Relaxed structures from a DFT study of these cases:
- a 2-atom Sb cluster on monolayer MoSe2
- a single Sb adatom on monolayer MoSe2
- a 3-atom Sb cluster on monolayer MoSe2
- a 4-atom Sb cluster on monolayer MoSe2
- a 5-atom Sb cluster on monolayer MoSe2
- a 6-atom Sb cluster on monolayer MoSe2

They can include metastable forms and reference structures, such as a clean host or a free molecule. Learned potentials proposed many of the starting structures, and made any amorphous part.

A slab (Mo16Sb3Se32, net moment 1 μB), relaxed in PBEsol:
51
Lattice="13.0708 0 0 6.5354 11.3196 0 0 0 21.5617" pbc="T T F"
Se 4.912 0.945 1.947
Se 11.427 0.948 1.944
Se 13.069 3.777 1.947
Se 6.53 9.424 1.944
Se 9.805 9.425 1.948
Se 8.169 0.943 1.957
Se 1.635 0.951 1.959
Se 3.272 3.778 1.953
Se 6.534 3.775 1.963
Se 9.802 3.773 1.956
Se 4.904 6.603 1.956
Se 8.17 6.6 1.954
Se 11.436 6.603 1.955
Se 14.706 6.604 1.956
Se 13.073 9.434 1.958
Se 16.338 9.433 1.953
Mo 6.536 0.002 3.622
Mo 4.897 2.824 3.621
Mo 8.171 2.829 3.621
Mo 11.44 2.832 3.617
Mo 14.702 2.855 3.616
Mo 3.267 5.661 3.618
Mo 6.538 5.664 3.624
Mo 9.804 5.658 3.619
Mo 13.069 5.659 3.616
Mo 8.166 8.483 3.615
Mo 11.439 8.488 3.618
Mo 14.708 8.489 3.62
Mo 17.971 8.489 3.619
Mo 9.826 11.313 3.606
Mo 16.338 11.317 3.618
Mo 19.585 11.316 3.597
Se 1.63 0.937 5.221
Se 4.9 0.939 5.29
Se 8.171 0.943 5.284
Se 11.434 0.945 5.283
Se 3.268 3.779 5.288
Se 6.534 3.772 5.283
Se 9.805 3.772 5.285
Se 13.067 3.777 5.288
Se 4.901 6.61 5.288
Se 8.171 6.606 5.293
Se 11.438 6.601 5.282
Se 14.702 6.603 5.283
Se 6.533 9.418 5.275
Se 9.808 9.432 5.282
Se 13.073 9.432 5.283
Se 16.341 9.433 5.29
Sb 1.75 1.32 7.872
Sb 6.167 8.449 7.962
Sb 7.252 10.54 9.177

A slab (Mo16Sb3Se32, net moment 1 μB), relaxed in rev-vdW-DF2:
51
Lattice="13.2148 0 0 6.6074 11.4444 0 0 0 21.7994" pbc="T T F"
Se 1.655 0.957 1.992
Se 4.964 0.954 1.978
Se 8.259 0.955 1.988
Se 11.554 0.958 1.976
Se 3.31 3.82 1.981
Se 6.607 3.815 1.993
Se 9.91 3.814 1.987
Se 13.21 3.821 1.977
Se 4.957 6.676 1.985
Se 8.261 6.673 1.984
Se 11.562 6.676 1.986
Se 14.867 6.677 1.986
Se 6.602 9.53 1.976
Se 9.914 9.532 1.98
Se 13.216 9.538 1.988
Se 16.518 9.537 1.984
Mo 19.8 11.441 3.64
Mo 6.608 0.002 3.66
Mo 4.952 2.856 3.66
Mo 8.261 2.86 3.663
Mo 11.566 2.863 3.658
Mo 14.864 2.887 3.652
Mo 3.304 5.723 3.656
Mo 6.61 5.726 3.661
Mo 9.913 5.72 3.658
Mo 13.213 5.722 3.657
Mo 8.257 8.578 3.654
Mo 11.565 8.581 3.658
Mo 14.869 8.583 3.659
Mo 18.168 8.582 3.658
Mo 9.936 11.438 3.651
Mo 16.518 11.443 3.659
Se 1.648 0.952 5.275
Se 4.958 0.951 5.34
Se 8.26 0.953 5.335
Se 11.558 0.955 5.333
Se 3.303 3.821 5.334
Se 6.605 3.815 5.333
Se 9.913 3.814 5.335
Se 13.213 3.818 5.336
Se 4.954 6.68 5.334
Se 8.262 6.678 5.339
Se 11.563 6.675 5.332
Se 14.865 6.676 5.332
Se 6.604 9.524 5.321
Se 9.916 9.534 5.334
Se 13.217 9.536 5.332
Se 16.52 9.537 5.338
Sb 1.814 1.339 7.973
Sb 6.231 8.591 8.129
Sb 7.354 10.695 9.32

A slab (Mo16Sb4Se32), relaxed in r2SCAN+rVV10:
52
Lattice="13.2152 0 0 6.6076 11.4447 0 0 0 21.8" pbc="T T F"
Se 1.648 0.951 2.001
Se 4.961 0.955 2.001
Se 8.263 0.953 2.006
Se 11.568 0.952 2.007
Se 3.304 3.814 2.001
Se 6.608 3.814 2.005
Se 9.91 3.813 2
Se 13.212 3.814 1.993
Se 4.957 6.676 2.002
Se 8.257 6.675 2.001
Se 11.559 6.678 1.994
Se 14.871 6.678 1.994
Se 6.607 9.541 2.005
Se 9.911 9.536 1.996
Se 13.215 9.541 1.998
Se 16.52 9.54 2
Mo 13.214 5.726 3.645
Mo 6.609 -0.001 3.66
Mo 4.954 2.86 3.66
Mo 8.26 2.86 3.662
Mo 11.563 2.866 3.655
Mo 14.863 2.863 3.653
Mo 6.607 5.722 3.66
Mo 9.911 5.722 3.655
Mo 16.517 5.722 3.656
Mo 8.26 8.582 3.656
Mo 11.563 8.583 3.652
Mo 14.864 8.583 3.651
Mo 18.168 8.582 3.657
Mo 6.61 11.442 3.669
Mo 9.915 11.442 3.651
Mo 16.521 11.442 3.663
Se 1.666 0.956 5.307
Se 4.955 0.951 5.315
Se 8.262 0.953 5.322
Se 11.564 0.96 5.317
Se 3.299 3.815 5.316
Se 6.606 3.815 5.317
Se 9.911 3.819 5.316
Se 13.212 3.825 5.306
Se 4.953 6.675 5.316
Se 8.261 6.676 5.315
Se 11.565 6.677 5.309
Se 14.863 6.677 5.309
Se 6.61 9.527 5.32
Se 9.913 9.536 5.313
Se 13.214 9.534 5.312
Se 16.514 9.532 5.313
Sb 17.924 11.026 8.539
Sb 13.745 2.515 8.675
Sb 7.466 11.191 8.699
Sb 11.262 2.054 9.794

A slab (Mo16Sb4Se32), relaxed in r2SCAN+rVV10:
52
Lattice="13.2152 0 0 6.6076 11.4447 0 0 0 21.8" pbc="T T F"
Se 1.649 0.954 1.999
Se 4.958 0.954 1.997
Se 8.262 0.952 2.002
Se 11.563 0.955 2.008
Se 3.304 3.816 1.998
Se 6.609 3.814 1.998
Se 9.913 3.81 2
Se 13.213 3.814 2.001
Se 4.955 6.678 2.001
Se 8.258 6.678 1.996
Se 11.565 6.676 1.994
Se 14.868 6.679 2.002
Se 6.607 9.537 2.005
Se 9.909 9.537 1.996
Se 13.22 9.538 2
Se 16.518 9.537 2.009
Mo 9.907 5.72 3.649
Mo 11.563 8.587 3.649
Mo 0.001 0.001 3.661
Mo 3.305 0.003 3.651
Mo 6.606 0.001 3.656
Mo 9.911 0 3.664
Mo 1.653 2.861 3.654
Mo 4.956 2.861 3.654
Mo 8.257 2.86 3.656
Mo 11.563 2.862 3.664
Mo 3.304 5.721 3.656
Mo 6.606 5.72 3.653
Mo 13.216 5.721 3.655
Mo 4.955 8.582 3.662
Mo 8.261 8.582 3.657
Mo 14.865 8.582 3.665
Se 1.656 0.956 5.315
Se 4.954 0.956 5.313
Se 8.257 0.956 5.316
Se 11.565 0.954 5.321
Se 3.305 3.813 5.312
Se 6.606 3.814 5.313
Se 9.908 3.818 5.316
Se 13.221 3.816 5.317
Se 4.957 6.672 5.315
Se 8.259 6.673 5.31
Se 11.56 6.677 5.296
Se 14.868 6.67 5.317
Se 6.609 9.537 5.318
Se 9.914 9.542 5.307
Se 13.211 9.539 5.317
Se 16.519 9.536 5.321
Sb 11.671 5.012 8.593
Sb 13.09 7.444 8.652
Sb 10.688 8.824 8.814
Sb 9.296 6.413 8.904

A slab (Mo16Sb4Se32), relaxed in r2SCAN+rVV10:
52
Lattice="13.2152 0 0 6.6076 11.4447 0 0 0 21.8" pbc="T T F"
Se 1.652 0.952 1.996
Se 4.956 0.953 2
Se 8.258 0.953 1.999
Se 11.563 0.954 1.997
Se 3.305 3.815 2
Se 6.605 3.816 2.001
Se 9.911 3.817 1.998
Se 13.214 3.817 1.998
Se 4.956 6.675 2
Se 8.26 6.675 2
Se 11.564 6.676 2.003
Se 14.869 6.675 2.005
Se 6.609 9.537 1.996
Se 9.913 9.536 2.001
Se 13.216 9.537 2.004
Se 16.516 9.537 1.998
Mo 0 0 3.654
Mo 3.303 0 3.656
Mo 6.607 0.001 3.659
Mo 9.912 0 3.654
Mo 4.953 2.858 3.658
Mo 8.261 2.861 3.654
Mo 11.563 2.861 3.654
Mo 14.864 2.859 3.651
Mo 3.306 5.721 3.661
Mo 6.609 5.726 3.659
Mo 9.911 5.723 3.658
Mo 13.216 5.721 3.66
Mo 8.259 8.584 3.656
Mo 11.563 8.584 3.66
Mo 14.869 8.583 3.66
Mo 18.171 8.587 3.652
Se 1.65 0.953 5.312
Se 4.954 0.951 5.319
Se 8.261 0.955 5.313
Se 11.564 0.954 5.312
Se 3.298 3.809 5.312
Se 6.608 3.814 5.31
Se 9.912 3.813 5.313
Se 13.215 3.812 5.313
Se 4.958 6.684 5.313
Se 8.261 6.679 5.319
Se 11.563 6.675 5.317
Se 14.869 6.675 5.319
Se 6.607 9.539 5.313
Se 9.91 9.538 5.315
Se 13.216 9.538 5.317
Se 16.521 9.539 5.314
Sb 4.708 4.909 8.518
Sb 8.008 3.042 8.555
Sb 5.41 2.317 9.21
Sb 7.3 5.657 9.165

A slab (Mo16Sb4Se32), relaxed in r2SCAN+rVV10:
52
Lattice="13.2152 0 0 6.6076 11.4447 0 0 0 21.8" pbc="T T F"
Se 1.651 0.951 1.997
Se 4.956 0.953 1.996
Se 8.261 0.951 1.997
Se 11.563 0.957 2.005
Se 3.306 3.816 1.996
Se 6.606 3.816 1.996
Se 9.912 3.816 2.001
Se 13.215 3.816 2
Se 4.956 6.678 2.001
Se 8.26 6.675 2
Se 11.562 6.674 2.002
Se 14.868 6.677 2
Se 6.606 9.538 2.003
Se 9.911 9.535 1.998
Se 13.215 9.535 1.999
Se 16.519 9.538 2.004
Mo 0.001 0.002 3.66
Mo 3.305 0.001 3.653
Mo 6.607 0 3.654
Mo 9.911 0.002 3.66
Mo 1.656 2.859 3.65
Mo 4.956 2.861 3.654
Mo 8.256 2.859 3.651
Mo 11.564 2.865 3.662
Mo 3.304 5.722 3.656
Mo 6.607 5.722 3.657
Mo 9.908 5.722 3.661
Mo 13.219 5.722 3.658
Mo 4.955 8.584 3.661
Mo 8.259 8.583 3.656
Mo 11.563 8.585 3.657
Mo 14.867 8.583 3.659
Se 1.655 0.955 5.313
Se 4.956 0.954 5.312
Se 8.256 0.954 5.314
Se 11.563 0.956 5.32
Se 3.305 3.813 5.312
Se 6.606 3.813 5.313
Se 9.902 3.812 5.313
Se 13.225 3.814 5.311
Se 4.955 6.674 5.316
Se 8.255 6.677 5.319
Se 11.564 6.676 5.312
Se 14.87 6.676 5.319
Se 6.609 9.537 5.316
Se 9.91 9.539 5.312
Se 13.214 9.539 5.315
Se 16.518 9.538 5.317
Sb 11.618 4.426 8.504
Sb 11.448 8.207 8.552
Sb 9.608 6.22 9.155
Sb 13.43 6.392 9.237

A slab (Mo16Sb4Se32), relaxed in r2SCAN+rVV10:
52
Lattice="13.2152 0 0 6.6076 11.4447 0 0 0 21.8" pbc="T T F"
Se 1.652 0.952 2
Se 4.956 0.954 2
Se 8.26 0.954 2.001
Se 11.564 0.952 2
Se 3.306 3.816 2
Se 6.608 3.816 2.001
Se 9.91 3.816 1.999
Se 13.215 3.815 1.993
Se 4.956 6.676 2.006
Se 8.259 6.677 2.005
Se 11.562 6.677 1.999
Se 14.869 6.677 1.999
Se 6.608 9.537 2.006
Se 9.911 9.537 2
Se 13.216 9.537 2
Se 16.52 9.537 2.001
Mo 0 0.001 3.659
Mo 6.607 0 3.657
Mo 9.911 -0.001 3.656
Mo 1.652 2.86 3.652
Mo 4.956 2.861 3.656
Mo 8.259 2.861 3.656
Mo 11.562 2.861 3.652
Mo 3.302 5.721 3.659
Mo 6.607 5.721 3.661
Mo 9.912 5.721 3.659
Mo 13.215 5.723 3.652
Mo 8.261 8.584 3.661
Mo 11.562 8.584 3.656
Mo 14.867 8.584 3.657
Mo 18.169 8.584 3.661
Mo 9.911 11.444 3.657
Se 1.654 0.956 5.314
Se 4.956 0.954 5.313
Se 8.26 0.954 5.313
Se 11.562 0.956 5.313
Se 3.303 3.812 5.313
Se 6.608 3.813 5.316
Se 9.913 3.812 5.314
Se 13.216 3.815 5.299
Se 4.954 6.675 5.316
Se 8.261 6.675 5.316
Se 11.567 6.677 5.313
Se 14.864 6.676 5.314
Se 6.608 9.539 5.316
Se 9.913 9.538 5.316
Se 13.215 9.537 5.313
Se 16.517 9.538 5.316
Sb 13.152 2.187 8.788
Sb 14.648 4.582 8.806
Sb 11.826 4.68 8.768
Sb 13.177 3.818 11.102

A slab (Mo16Sb4Se32), relaxed in r2SCAN+rVV10:
52
Lattice="13.2152 0 0 6.6076 11.4447 0 0 0 21.8" pbc="T T F"
Se 1.65 0.955 1.999
Se 4.956 0.954 1.995
Se 8.261 0.955 1.999
Se 11.563 0.955 2.001
Se 3.302 3.816 1.999
Se 6.609 3.816 1.999
Se 9.912 3.815 2.003
Se 13.215 3.815 2.003
Se 4.956 6.677 2.001
Se 8.26 6.676 2.001
Se 11.563 6.676 2.003
Se 14.867 6.676 2.001
Se 6.607 9.537 2.001
Se 9.911 9.535 1.999
Se 13.215 9.536 1.999
Se 16.52 9.537 2.001
Mo -0.001 0 3.657
Mo 3.302 -0.001 3.653
Mo 6.609 -0.001 3.653
Mo 9.912 0 3.657
Mo 1.652 2.861 3.658
Mo 4.955 2.863 3.653
Mo 8.259 2.861 3.657
Mo 11.563 2.861 3.66
Mo 3.304 5.723 3.657
Mo 6.608 5.723 3.657
Mo 9.911 5.722 3.66
Mo 13.215 5.722 3.66
Mo 4.956 8.584 3.659
Mo 8.259 8.583 3.657
Mo 11.563 8.584 3.658
Mo 14.867 8.583 3.657
Se 1.652 0.953 5.314
Se 4.956 0.954 5.3
Se 8.259 0.953 5.314
Se 11.563 0.953 5.316
Se 3.305 3.815 5.314
Se 6.607 3.815 5.314
Se 9.91 3.814 5.316
Se 13.216 3.814 5.316
Se 4.956 6.675 5.315
Se 8.258 6.677 5.316
Se 11.563 6.677 5.316
Se 14.868 6.677 5.316
Se 6.608 9.538 5.315
Se 9.911 9.538 5.314
Se 13.216 9.538 5.314
Se 16.518 9.538 5.315
Sb 6.361 0.128 8.809
Sb 3.54 0.152 8.81
Sb 4.971 2.583 8.81
Sb 4.958 0.954 11.124

A slab (Mo16Sb4Se32), relaxed in PBEsol:
52
Lattice="13.0708 0 0 6.5354 11.3196 0 0 0 21.5617" pbc="T T F"
Se 1.635 0.943 1.946
Se 11.435 0.944 1.945
Se 13.07 3.776 1.948
Se 6.537 9.432 1.946
Se 16.335 9.433 1.948
Se 4.903 0.946 1.955
Se 8.165 0.946 1.952
Se 3.273 3.772 1.958
Se 6.532 3.776 1.965
Se 9.799 3.776 1.952
Se 4.905 6.599 1.958
Se 8.167 6.6 1.955
Se 11.436 6.603 1.956
Se 14.71 6.6 1.958
Se 9.804 9.432 1.953
Se 13.071 9.434 1.956
Mo -0.001 0 3.608
Mo 3.267 0.001 3.614
Mo 6.533 0.002 3.619
Mo 9.804 0.001 3.61
Mo 4.899 2.824 3.627
Mo 8.171 2.829 3.618
Mo 11.437 2.828 3.61
Mo 14.7 2.827 3.609
Mo 3.272 5.657 3.625
Mo 6.539 5.665 3.628
Mo 9.801 5.661 3.619
Mo 13.072 5.658 3.617
Mo 8.168 8.489 3.615
Mo 11.437 8.49 3.618
Mo 14.707 8.49 3.617
Mo 17.972 8.496 3.609
Se 1.629 0.942 5.275
Se 4.898 0.935 5.291
Se 8.173 0.943 5.28
Se 11.439 0.942 5.274
Se 3.26 3.766 5.283
Se 6.538 3.771 5.292
Se 9.805 3.77 5.279
Se 13.068 3.769 5.276
Se 4.904 6.614 5.283
Se 8.175 6.61 5.292
Se 11.438 6.603 5.281
Se 14.705 6.603 5.284
Se 6.534 9.438 5.275
Se 9.801 9.434 5.279
Se 13.072 9.432 5.281
Se 16.341 9.437 5.276
Sb 4.644 4.871 8.241
Sb 7.884 3.017 8.273
Sb 5.328 2.318 9.044
Sb 7.202 5.594 8.994

A slab (Mo16Sb4Se32), relaxed in rev-vdW-DF2:
52
Lattice="13.2148 0 0 6.6074 11.4444 0 0 0 21.7994" pbc="T T F"
Se 1.653 0.952 1.98
Se 4.956 0.954 1.984
Se 8.256 0.954 1.982
Se 11.562 0.954 1.979
Se 3.306 3.815 1.985
Se 6.605 3.816 1.988
Se 9.91 3.817 1.982
Se 13.213 3.818 1.981
Se 4.957 6.674 1.986
Se 8.259 6.675 1.984
Se 11.564 6.677 1.989
Se 14.869 6.674 1.99
Se 6.609 9.537 1.98
Se 9.913 9.536 1.986
Se 13.215 9.536 1.989
Se 16.515 9.537 1.981
Mo 14.862 2.858 3.65
Mo 18.171 8.588 3.65
Mo 0 0 3.652
Mo 3.303 0.001 3.656
Mo 6.606 0.001 3.659
Mo 9.912 0 3.652
Mo 4.953 2.857 3.66
Mo 8.261 2.86 3.654
Mo 11.563 2.86 3.651
Mo 3.307 5.72 3.662
Mo 6.61 5.726 3.661
Mo 9.91 5.723 3.658
Mo 13.216 5.721 3.66
Mo 8.258 8.584 3.656
Mo 11.563 8.583 3.661
Mo 14.868 8.583 3.66
Se 4.953 0.949 5.337
Se 1.649 0.953 5.327
Se 8.262 0.954 5.327
Se 11.564 0.953 5.326
Se 3.297 3.807 5.328
Se 6.609 3.814 5.33
Se 9.913 3.813 5.327
Se 13.213 3.811 5.328
Se 4.958 6.685 5.328
Se 8.262 6.68 5.337
Se 11.563 6.674 5.333
Se 14.868 6.675 5.335
Se 6.606 9.54 5.328
Se 9.909 9.538 5.331
Se 13.216 9.538 5.333
Se 16.521 9.54 5.328
Sb 4.683 4.92 8.423
Sb 7.981 3.043 8.454
Sb 5.378 2.318 9.148
Sb 7.281 5.663 9.116

A slab (Mo16Sb4Se32), relaxed in PBEsol:
52
Lattice="13.0708 0 0 6.5354 11.3196 0 0 0 21.5617" pbc="T T F"
Se 1.633 0.942 1.953
Se 4.901 0.944 1.952
Se 8.17 0.944 1.952
Se 11.438 0.942 1.954
Se 3.268 3.774 1.953
Se 6.535 3.774 1.954
Se 9.803 3.775 1.954
Se 13.071 3.773 1.952
Se 4.901 6.603 1.956
Se 8.17 6.603 1.956
Se 11.436 6.603 1.954
Se 14.706 6.603 1.954
Se 6.535 9.434 1.956
Se 9.802 9.433 1.954
Se 13.071 9.432 1.952
Se 16.339 9.432 1.954
Mo 0 0.001 3.619
Mo 3.268 0 3.616
Mo 6.535 0 3.615
Mo 9.802 0 3.616
Mo 1.635 2.829 3.615
Mo 4.902 2.83 3.616
Mo 8.169 2.83 3.616
Mo 11.436 2.829 3.615
Mo 3.267 5.659 3.619
Mo 6.535 5.659 3.618
Mo 9.804 5.659 3.619
Mo 13.071 5.661 3.615
Mo 4.901 8.49 3.618
Mo 8.169 8.49 3.619
Mo 11.437 8.49 3.616
Mo 14.704 8.49 3.616
Se 1.635 0.945 5.283
Se 4.902 0.943 5.279
Se 8.168 0.943 5.279
Se 11.435 0.945 5.282
Se 3.267 3.772 5.282
Se 6.535 3.772 5.28
Se 9.804 3.771 5.283
Se 13.071 3.773 5.273
Se 4.901 6.603 5.281
Se 8.169 6.603 5.282
Se 11.439 6.604 5.282
Se 14.703 6.603 5.282
Se 6.535 9.433 5.282
Se 9.804 9.434 5.28
Se 13.071 9.434 5.279
Se 16.337 9.434 5.28
Sb 13.005 2.148 8.628
Sb 14.486 4.548 8.637
Sb 11.667 4.63 8.614
Sb 13.035 3.779 10.944

A slab (Mo16Sb4Se32), relaxed in rev-vdW-DF2:
52
Lattice="13.2148 0 0 6.6074 11.4444 0 0 0 21.7994" pbc="T T F"
Se 1.651 0.951 1.982
Se 4.956 0.954 1.984
Se 8.259 0.954 1.984
Se 11.563 0.951 1.982
Se 3.306 3.817 1.982
Se 6.607 3.817 1.986
Se 9.909 3.816 1.982
Se 13.215 3.815 1.979
Se 4.956 6.676 1.988
Se 8.259 6.676 1.988
Se 11.56 6.677 1.982
Se 14.869 6.677 1.983
Se 6.607 9.536 1.988
Se 9.909 9.536 1.986
Se 13.215 9.537 1.984
Se 16.52 9.536 1.986
Mo 0 0.001 3.659
Mo 3.304 0 3.656
Mo 6.608 0 3.657
Mo 9.91 0 3.656
Mo 1.655 2.86 3.651
Mo 4.956 2.861 3.656
Mo 8.259 2.861 3.656
Mo 11.561 2.86 3.651
Mo 3.303 5.722 3.659
Mo 6.607 5.722 3.661
Mo 9.912 5.722 3.658
Mo 13.215 5.725 3.651
Mo 4.956 8.583 3.661
Mo 8.259 8.583 3.661
Mo 11.563 8.584 3.656
Mo 14.867 8.584 3.656
Se 1.653 0.956 5.33
Se 4.956 0.954 5.33
Se 8.259 0.954 5.33
Se 11.561 0.956 5.33
Se 3.303 3.812 5.33
Se 6.607 3.813 5.331
Se 9.912 3.812 5.33
Se 13.215 3.814 5.313
Se 4.954 6.675 5.334
Se 8.261 6.675 5.334
Se 11.566 6.676 5.329
Se 14.864 6.676 5.33
Se 6.607 9.539 5.334
Se 9.913 9.538 5.331
Se 13.215 9.537 5.33
Se 16.517 9.538 5.331
Sb 13.154 2.172 8.773
Sb 14.655 4.592 8.784
Sb 11.809 4.681 8.759
Sb 13.185 3.817 11.106

A slab (Mo16Sb5Se32, net moment 1 μB), relaxed in r2SCAN+rVV10:
53
Lattice="13.2152 0 0 6.6076 11.4447 0 0 0 21.8" pbc="T T F"
Se 1.65 0.954 1.995
Se 4.959 0.954 1.997
Se 8.26 0.952 2.006
Se 11.563 0.953 2.003
Se 3.305 3.816 1.997
Se 6.611 3.814 1.998
Se 9.911 3.814 2.001
Se 13.215 3.814 1.995
Se 4.957 6.679 1.998
Se 8.261 6.676 1.996
Se 11.564 6.676 2.002
Se 14.869 6.679 1.997
Se 6.606 9.538 2.001
Se 9.912 9.538 2.001
Se 13.213 9.536 2.008
Se 16.518 9.538 2.005
Mo 3.303 0.007 3.649
Mo 13.22 5.718 3.649
Mo 0.001 0.001 3.657
Mo 6.605 -0.001 3.661
Mo 9.911 0 3.662
Mo 1.651 2.861 3.652
Mo 4.956 2.862 3.653
Mo 8.259 2.861 3.659
Mo 11.565 2.861 3.657
Mo 3.304 5.722 3.654
Mo 6.606 5.722 3.651
Mo 9.911 5.722 3.657
Mo 4.955 8.583 3.659
Mo 8.259 8.583 3.656
Mo 11.558 8.581 3.665
Mo 14.865 8.582 3.661
Se 1.652 0.957 5.313
Se 4.953 0.957 5.313
Se 8.258 0.954 5.318
Se 11.566 0.955 5.317
Se 3.304 3.815 5.31
Se 6.606 3.816 5.312
Se 9.914 3.814 5.315
Se 13.218 3.813 5.313
Se 4.956 6.675 5.313
Se 8.262 6.678 5.307
Se 11.565 6.669 5.315
Se 14.868 6.672 5.313
Se 6.609 9.539 5.315
Se 9.906 9.542 5.315
Se 13.212 9.535 5.322
Se 16.518 9.536 5.318
Sb 10.19 7.793 8.239
Sb 6.659 5.744 8.727
Sb 9.445 5.165 9.021
Sb 7.537 8.45 9.018
Sb 7.972 6.508 11.102

A slab (Mo16Sb5Se32, net moment 1 μB), relaxed in r2SCAN+rVV10:
53
Lattice="13.2152 0 0 6.6076 11.4447 0 0 0 21.8" pbc="T T F"
Se 1.653 0.955 1.998
Se 4.955 0.955 1.998
Se 8.257 0.955 1.996
Se 11.566 0.955 1.996
Se 3.304 3.817 2.005
Se 6.608 3.817 2.003
Se 9.912 3.815 2.002
Se 13.216 3.817 2.003
Se 4.957 6.676 2.004
Se 8.259 6.673 2.002
Se 11.564 6.673 2.002
Se 14.867 6.676 2.004
Se 6.609 9.534 1.997
Se 9.912 9.534 1.999
Se 13.215 9.535 1.997
Se 16.519 9.539 1.996
Mo 6.611 11.442 3.649
Mo 13.21 11.442 3.649
Mo 9.911 0.006 3.652
Mo 1.651 2.861 3.659
Mo 4.956 2.86 3.659
Mo 8.259 2.861 3.657
Mo 11.563 2.861 3.658
Mo 6.608 5.722 3.661
Mo 9.911 5.722 3.659
Mo 13.214 5.722 3.661
Mo 16.519 5.724 3.662
Mo 4.957 8.585 3.656
Mo 8.26 8.581 3.656
Mo 11.562 8.581 3.656
Mo 14.865 8.585 3.656
Mo 9.911 11.444 3.655
Se 1.652 0.951 5.313
Se 4.955 0.951 5.313
Se 8.257 0.952 5.311
Se 11.566 0.951 5.311
Se 3.304 3.815 5.318
Se 6.608 3.813 5.318
Se 9.912 3.813 5.318
Se 13.215 3.813 5.317
Se 4.957 6.679 5.318
Se 8.261 6.676 5.317
Se 11.562 6.676 5.316
Se 14.866 6.68 5.317
Se 6.61 9.538 5.313
Se 9.912 9.537 5.313
Se 13.214 9.538 5.313
Se 16.519 9.546 5.303
Sb 9.916 0.605 8.366
Sb 16.525 7.943 8.702
Sb 14.63 10.056 9.073
Sb 18.421 10.056 9.066
Sb 16.529 9.38 11.13

A slab (Mo16Sb5Se32, net moment 1 μB), relaxed in r2SCAN+rVV10:
53
Lattice="13.2152 0 0 6.6076 11.4447 0 0 0 21.8" pbc="T T F"
Se 1.65 0.954 1.999
Se 4.957 0.956 2.002
Se 8.262 0.953 2.006
Se 11.562 0.953 2.005
Se 3.306 3.817 2.003
Se 6.607 3.816 2.007
Se 9.909 3.814 2
Se 13.215 3.815 1.996
Se 4.957 6.678 2.007
Se 8.258 6.672 1.998
Se 11.564 6.674 1.996
Se 14.87 6.673 1.998
Se 6.605 9.54 2
Se 9.914 9.538 1.992
Se 13.216 9.54 1.994
Se 16.522 9.539 2.002
Mo 8.262 8.579 3.645
Mo 11.566 8.582 3.649
Mo 14.863 8.581 3.649
Mo 13.212 -0.001 3.662
Mo 4.954 2.861 3.661
Mo 8.259 2.861 3.662
Mo 11.563 2.865 3.654
Mo 14.865 2.864 3.654
Mo 3.304 5.723 3.661
Mo 6.608 5.724 3.663
Mo 9.911 5.722 3.655
Mo 13.215 5.721 3.653
Mo 18.171 8.587 3.662
Mo 9.912 11.443 3.653
Mo 13.214 11.443 3.659
Mo 16.519 11.443 3.665
Se 1.655 0.958 5.305
Se 4.954 0.95 5.317
Se 8.258 0.953 5.32
Se 11.564 0.958 5.321
Se 3.301 3.815 5.317
Se 6.607 3.815 5.318
Se 9.912 3.818 5.316
Se 13.214 3.817 5.313
Se 4.956 6.678 5.321
Se 8.263 6.678 5.316
Se 11.565 6.676 5.309
Se 14.864 6.678 5.312
Se 6.612 9.538 5.315
Se 9.915 9.531 5.302
Se 13.215 9.534 5.311
Se 16.511 9.532 5.313
Sb 18.402 10.404 8.343
Sb 9.254 10.818 8.792
Sb 13.57 1.07 8.987
Sb 7.314 8.786 9.327
Sb 7.818 10.893 11.212

A slab (Mo16Sb5Se32, net moment 1 μB), relaxed in r2SCAN+rVV10:
53
Lattice="13.2152 0 0 6.6076 11.4447 0 0 0 21.8" pbc="T T F"
Se 1.651 0.949 1.994
Se 4.956 0.951 2
Se 8.259 0.952 2.007
Se 11.561 0.951 2.004
Se 3.307 3.819 1.989
Se 6.611 3.814 1.998
Se 9.91 3.815 2.003
Se 13.211 3.812 1.989
Se 4.957 6.679 1.997
Se 8.262 6.679 2.002
Se 11.559 6.679 1.998
Se 14.871 6.681 1.993
Se 6.61 9.536 2.005
Se 9.911 9.535 2.004
Se 13.212 9.536 2.007
Se 16.518 9.538 2.005
Mo 1.655 2.866 3.641
Mo 13.221 5.721 3.642
Mo 0 0 3.659
Mo 3.302 0 3.656
Mo 6.606 -0.001 3.663
Mo 9.911 -0.001 3.664
Mo 4.953 2.865 3.651
Mo 8.259 2.861 3.661
Mo 11.564 2.861 3.657
Mo 3.305 5.724 3.652
Mo 6.606 5.722 3.652
Mo 9.912 5.722 3.66
Mo 4.955 8.582 3.659
Mo 8.261 8.583 3.665
Mo 11.56 8.582 3.664
Mo 14.868 8.579 3.66
Se 1.653 0.965 5.301
Se 4.952 0.961 5.31
Se 8.259 0.955 5.321
Se 11.565 0.956 5.319
Se 3.301 3.817 5.309
Se 6.603 3.817 5.314
Se 9.914 3.815 5.319
Se 13.221 3.818 5.306
Se 4.955 6.673 5.314
Se 8.254 6.671 5.316
Se 11.575 6.667 5.306
Se 14.868 6.67 5.312
Se 6.605 9.537 5.321
Se 9.91 9.54 5.327
Se 13.215 9.534 5.32
Se 16.519 9.534 5.319
Sb 10.161 7.351 8.579
Sb 1.82 0.037 8.743
Sb 4.482 0.253 8.773
Sb 12.166 9.132 8.761
Sb 7.883 8.8 8.917
